First-principles data

CsCl-type TiRe
functional: PBEsol
remark: not checked against measurements
ρ₀λ product (constant mean free path approximation): 6.18 ×10⁻¹⁶ Ω m²

Al3Ni in Pnma, interstitial aluminum (Al_{i})
functional: r2SCAN
remark: not checked against measurements; its lowest form is Al on Ni's site plus Ni interstitial
migration volume along a: -2.7 Å^3
effective attempt frequency ν* from the Vineyard formula, a direction: 75 THz
magnitude of the imaginary frequency at the saddle point for migration along a: 1.9 THz

gas-phase dissociative electron attachment e⁻ + NiCpH → NiH + Cp⁻
functional: CCSD(T)//ωB97X-D3(BJ)
remark: not checked against measurements
thermochemical threshold at 0 K: 1.33 eV

a-InGaZnO4 (cooling rate 3 K/ps), O atom (neighbours Ga at 1.95 Å (which has 5 O), Zn at 2.04 Å (4 O), In at 2.25 Å (5 O), In at 2.42 Å (6 O); 2.68 Å from the defect) at an O vacancy (charge +1; the missing O was bonded to 3 In and 1 Zn; nearest metals In at 2.1 Å, Zn at 2.2 Å, In at 2.6 Å, In at 3.1 Å and In at 3.3 Å)
functional: HSE06 on r2SCAN geometries
remark: not checked against measurements; a learned potential made the glass; it may ionize in a larger cell; this form is never the stable one in HSE06
¹⁷O Fermi contact term: -105 MHz
smallest-magnitude principal value of the ¹⁷O hyperfine tensor: -98.0 MHz
principal ¹⁷O hyperfine coupling constant of intermediate magnitude: -99.0 MHz
¹⁷O HFC tensor principal value of greatest magnitude: -117 MHz

bare TiN(100), MoCl5 adsorbed on a full inhibitor layer of acetylacetone (enol) (bound by Hacac → C5H7O2* + ½ H2; 3.4 per nm²), 1.78 nm² cell, gas at 10 Pa
functional: transition-state theory on optB88-vdW//r2SCAN+rVV10
remark: not checked against measurements; each molecule is taken to wait as the bound ion; the adsorbed precursor is ionized, so this holds only at about one per cell; with estimated vibrations
log10 of the equilibrium fractional coverage by the intact molecule at 400 °C, ignoring reactions: 0.0

Cu replacing Si at the (112)[1-10] STGB in C11b MoSi2, Γ = 1/0.82 atoms/nm²
functional: PBEsol
remark: not checked against measurements
Rice-Wang embrittlement energy per solute atom, signed negative for embrittlers and positive for cohesion enhancers, solute at its lowest-energy site on either fracture surface: 0.10 eV

interstitial H in non-crystalline In-Ga oxide of metal ratio In:Ga = 1:5, structure 8, 180 atoms per cell
functional: r2SCAN
remark: a learned potential made the glass; not checked against measurements
average relative energy across all O sites, with the most stable configuration found as zero, charge +1: 0.89 eV
standard deviation of the O-site energies, all sites, +1 charge state: 0.33 eV

single Cu adatom on monolayer MoS2 under 3% of biaxial tension
functional: rev-vdW-DF2
remark: the same calculation in r2SCAN+rVV10 missed its lab check on barriers
hopping barrier along the easiest diffusion direction: 0.282 eV

the reaction CH2CH* → CH2C* + H* on Al-terminated RuAl(100)
functional: harmonic transition-state theory on optB88-vdW//rev-vdW-DF2
remark: the same calculation in rev-vdW-DF2 missed its lab check on barriers
log10 of the rate constant of the forward reaction in s⁻¹ at 200 °C: 1.7
log10 of the rate constant of the forward reaction in s⁻¹ at 300 °C: 3.4
log10 of the rate constant of the forward reaction in s⁻¹ at 400 °C: 4.7
log10 kb (s⁻¹ per site, unit coverages) at 300 °C: 10.1

a-Al2O3 with a surface OH coverage of 7.2 per nm², MoCl5 adsorbed on a full inhibitor layer of acetic acid (bound by AcOH + OH* → C2H3O2* + H2O; 5.4 per nm²), less one molecule per cell,, cell footprint 1.11 nm²
functional: transition-state theory on HSE06-D3(BJ)//r2SCAN+rVV10
remark: not checked against measurements; one patch of a glass that a learned potential made; the reference layer relaxed to a lower form; the slab has a lower form; with estimated vibrations
Arrhenius activation energy of molecular desorption at 400 °C: 1.23 eV
log10(k_des/s⁻¹) for molecular desorption at 250 °C: 7.6
log10(k_des/s⁻¹) for molecular desorption at 400 °C: 10.2
log10(k_des/s⁻¹) for molecular desorption at 550 °C: 11.9

gaseous SiH(NH2)3, name: triaminosilane
functional: ωB97M-V without VV10//ωB97X-D3(BJ)
dipole moment: 1.04 D

gaseous PbI2, name: lead diiodide
functional: ωB97M-V//ωB97X-D3(BJ)
Pb 6p character of the excess-electron orbital in the relaxed anion: 85 %
I 5p character of the excess-electron orbital in the relaxed anion: 12 %
root-mean-square (RMS) radius of the orbital occupied by the extra electron in the geometry-optimized anion: 2.2 Å

the gas-phase dissociative electron attachment e⁻ + PdI2 → PdI⁻ + I
functional: PBE0-D3(BJ)//ωB97X-D3(BJ)
remark: not checked against measurements
thermochemical threshold at 0 K: -0.52 eV

TaP in I41md, free-standing 1.2 nm diameter [100] nanowire, 24 atoms per repeat, as Ta12P12, 300 K, current along the wire
functional: PBEsol on rescaled r2SCAN geometries
remark: not checked against measurements; functionals differ widely on its moments; another spin state competes; the k-mesh may miscount a channel
conductance in the ballistic limit: 6.07 G₀
area-specific ballistic conductance G_bal/A: 0.419 ×10¹⁵ S/m²
ratio of ballistic conductance per cross-sectional area to that of the bulk: 8.22
CRTA conductivity divided by the bulk value at identical τ: 3.36
fraction of the ballistic conductance carried by the more conductive spin channel: 52 %

Si in place of one Ir atom 0.6 Å below the Si-terminated IrSi(011) surface, axes b < a < c, Si relaxes off the site
functional: r2SCAN+rVV10 on rescaled rev-vdW-DF2 geometries
remark: the same calculation in rev-vdW-DF2 missed its lab check on pure metals; metastable, as the impurity lies lower away from the site
E_sub (Si replacing Ir, solid Si and Ir as references): 0.84 eV

H2 on CO-precovered Mo(110) (7.1 CO/nm²), 1.12 nm² of surface per periodic cell
functional: r2SCAN+rVV10//rev-vdW-DF2
remark: the same calculation in rev-vdW-DF2 missed its lab check on clean surfaces
Ead (negative = bound): -0.33 eV

Sr single atom on free-standing 1L h-BN with a four-atom vacancy cluster (one N plus three neighbours) whose 6 rim atoms are substituted by O
functional: HSE06+rVV10 on r2SCAN+rVV10 geometries
remark: the same calculation in r2SCAN+rVV10 missed its lab check
Eb at the lowest-energy site, relative to the free atom (positive = bound): 1.19 eV
energy relative to an adatom on the pristine sheet at its deepest site: -0.96 eV

oxygen vacancy after F addition in the near-interface region of Al2O3 (amorphous) on In2O3(001) (bixbyite), 1.2 Å into the a-Al2O3 from interface 1
functional: HSE06
remark: one site in one model; a lower structure may be missing; not checked against measurements
passivation reaction energy with respect to F2 molecules, with the Fermi level at midgap of bixbyite In2O3 (negative = exothermic): -3.39 eV
passivation reaction energy (negative if exothermic) from HF, releasing 1/2 H2 (Fermi level at mid-gap of bixbyite In2O3): -0.49 eV

GaMe3 adsorbed on amorphous HfO2 with 6.7 F per nm², molecularly adsorbed at 0.84 per nm²
functional: r2SCAN+rVV10
remark: one small patch, and a learned potential made the glass; the surface is metastable, as it has a lower form
surface preparation energy (distortion to the adsorption geometry): 0.26 eV
molecular deformation energy on adsorption: 0.43 eV
adsorbate-surface interaction energy relative to the deformed fragments: -1.96 eV
non-local van der Waals contribution to the adsorption energy: -0.52 eV

wurtzite AlN in P63mc, Al on N's site, charge +1, spin 3/2, about C3v symmetry, nucleus: Al with 3 N at 1.85 to 1.86 Å and 1 Al at 2.37 Å, 2.37 Å from the atom with the most spin, mean of 3 alike
functional: HSE06
remark: the isotropic part lacks core polarization
smallest-magnitude principal value of the ²⁷Al hyperfine tensor: 60.3 MHz
principal ²⁷Al hyperfine coupling of second-largest magnitude: 60.5 MHz
²⁷Al principal hyperfine constant Aii (largest in magnitude): 89.1 MHz

SiFI3 adsorbed on C54-TiSi2(111) with Si termination
functional: rev-vdW-DF2
remark: this method missed its lab check
Ead (negative = bound): -0.67 eV
ΔEf [HF(g)/SiH4(g)/HI(g)/H2(g) reference]: -3.83 eV

amorphous SiO2 surface at a coverage of 4.1 OH per nm², O atom (in a molecule with no bond to the surface; bonded to H and C; accepting an H bond from O, donating an H bond to O) of intact adsorbed EtOH, adsorbed at an areal density of 0.69/nm²
functional: r2SCAN ΔSCF on r2SCAN+rVV10 geometries
remark: its lab check passed, but had no case like this; one small patch, and a learned potential made the glass; the surface is metastable, as it has a lower form
O 1s binding energy (referenced to the vacuum level of the adsorbate-free surface, calibrated to one measured line): 538.57 eV
O 1s BE shift from the substrate signal: 0.36 eV
initial-state O 1s chemical shift referenced to the substrate signal: -0.02 eV
final-state term of ΔEB(O 1s) relative to the substrate peak: 0.38 eV

the gas-phase dissociation Co(CO)3 → Co(CO)2 + CO
functional: ωB97M-V//ωB97X-D3(BJ)
remark: not checked against measurements; the double hybrid and the other functionals disagree
BDE at 0 K: 1.14 eV

the second transition state in the aqueous cleavage of the Si-N bond of Si(NH2)3-NHSiH3 (a cluster model of silicon nitride) by water (helped by ethylenediamine), 3 further explicit waters, etchant at 1 mol/L, associative path; at this point: H transfer
functional: B3LYP-D4/C-PCM
internuclear distance of the scissile Si–N bond to the leaving group: 1.761 Å
abs(ν_imag): 858 cm⁻¹